{"compound": "CeSn3", "system": "(111) slab, about 8 Å thick, with Y for the outermost Ce", "method": "DFT-r2SCAN", "electron work function [eV]": 4.05}
{"compound": "Cd3ZnS2Se2", "space_group": "Cm", "system": "(010) surface, 8.3 Å film", "method": "DFT-PBEsol", "ionization potential [eV]": 5.97}
{"compound": "Y4As2Se3", "space_group": "#187", "method": "PET-MAD-S 1.6 (machine-learned potential)", "V/N [Å³ per atom]": 28.0}
{"compound": "CoNiZrTiO6", "space_group": "#146", "method": "DFT (LDA)", "magnetization M [μB/atom]": 0.50}